{"formula": "Rb2LiNiF6", "sg": "Fm-3m", "xc": "PBE+U", "formation energy [eV per atom]": -2.7}
{"formula": "HfZr2TaN4", "sg": "P3m1", "case": "-1.5% biaxial strain in the (0001) plane", "xc": "DFT-PBE", "density of states within about 0.4 eV of the Fermi level [states/eV per atom]": 0.332, "energy relative to the unstrained cell [meV/atom]": 9.787, "mean in-plane stress, positive in tension [GPa]": -9.096}
{"formula": "CdZn3Se2Te2", "sg": "Pm", "xc": "mBJ", "remark": "doubtful", "hole mass (harmonic mean over directions) [m_e]": 0.569}
{"formula": "Ge3Si3N8", "sg": "R-3m", "case": "+1% biaxial strain in the (0001) plane", "xc": "HSE06@PBE", "computed smallest direct gap [eV]": 2.781}
{"formula": "HfRe", "sg": "P-6m2", "xc": "DFT-PBE", "density of states within about 0.4 eV of the Fermi level [states/eV per atom]": 0.887}
{"formula": "t-HfO2", "case": "-1.5% uniaxial strain along [001]", "xc": "DFT-r2SCAN", "computed band gap [eV]": 4.7, "experiment": "unstrained HfO2 (phase not stated): band gap = 5.5 eV"}
{"formula": "TiNbAl6", "sg": "C2/m", "xc": "PET-OMat-S (machine-learned potential)", "volume [Å³ per atom]": 16}
{"formula": "SnSSe", "case": "nanosheet", "xc": "HSE06@PBE", "remark": "doubtful", "ionization energy [eV]": 6.5}
{"formula": "Mg2H2SnO5", "sg": "Imm2", "xc": "TPSS", "electron effective mass [electron masses]": 0.47}
{"formula": "Sn2Mg3As2O2", "sg": "I4/mmm", "xc": "DFT-PBEsol", "density [g/cm³]": 5.166, "mean distance to the nearest neighbour [Å]": 2.443, "lattice constant a [Å]": 4.166, "lattice constant c [Å]": 18.23, "mean distance from the Sn site to its 4 nearest neighbours [Å]": 2.586}
{"formula": "WTe2", "case": "sheet", "xc": "DFT-PBEsol", "ionization energy [eV]": 4.0}
{"formula": "simple cubic Sn", "xc": "DFT-PBE", "remark": "doubtful", "density of states within about 0.2 eV of the Fermi level [states/eV per atom]": 0.598}
{"formula": "zinc-blende SnGe", "case": "at 3 GPa", "xc": "PET-OMat-S (machine-learned potential)", "remark": "without LO-TO splitting", "highest zone-center phonon [cm⁻¹]": 237}
{"formula": "Ti4CN3", "sg": "Pmmm", "case": "at 3 GPa", "xc": "PET-OMat-S (machine-learned potential)", "volume [Å³ per atom]": 10}
{"formula": "cubic perovskite SrTaO3", "xc": "DFT (LDA)", "volume [Å³ per atom]": 13}
{"formula": "ZrHfSiGe", "sg": "Pmm2", "xc": "DFT (LDA)", "volume [Å³ per atom]": 18}